First-principles data

ScSbO4 (space group Cmmm) (+0.8% [010] uniaxial strain) was studied in SCAN, where its calculated band gap equals 2.2 eV. Within QSGW, MgAlInS4 (space group P222) is found to have a calculated band gap of 4.0 eV. RhCu2In (space group P4/mmm) (+1.2% uniaxial strain along [001]) was studied in HSE, where its calculated band gap equals 0.0 eV. NbS2 (space group R-3m) (-1% biaxial strain in the (0001) plane) was studied in r2SCAN+D3(BJ), where its calculated band gap equals 0.0 eV. Experimentally, unstrained NbS2 (2H, P63/mmc) has a band gap of 0 eV (a metal, no gap). Within DD-RSH-CAM, ZnAl2S4 (space group P-42m) (on the lattice of ZnAl2Se4) is found to have a calculated band gap of 3.8 eV. Measurements on unstrained ZnAl2S4 (spinel, Fd-3m) find a band gap of 3.42 eV. barium metatantalate (space group Pbam) was studied in r²SCAN, where its calculated band gap equals 3.5 eV. As measured, BaTa2O6 (orthorhombic) has a band gap of 4.1 eV. Within MGGAC, Ti3RhCo2 (space group P4/mmm) is found to have a calculated band gap of 0.0 eV. Within GGA-PBEsol, Sn7STe6 (space group R-3m) (keeping the Pb7STe6 lattice) is found to have a calculated band gap of 0.0 eV. Within HSE, Ta2Mo4CrWN4 (space group I4mm) is found to have a calculated band gap of 0.0 eV. Within GW (G0W0 from r2SCAN), ZnHfN2 (space group P3m1) (under 20 GPa pressure) is found to have a calculated band gap of 3.3 eV. Within GGA-PBEsol, Ga8PAs5Sb2 (space group R3m) is found to have a calculated band gap of 0.0 eV. Within optB88-vdW, AgZnInS3 (space group Cm) is found to have a calculated band gap of 0.3 eV.